When Tc2Al (space group I4/mmm) is calculated with r2SCAN, the formation energy is -0.46 eV/atom.
We ran r2SCAN on CsHgF (space group P4/nmm) and found that its formation energy is -1.83 eV/atom.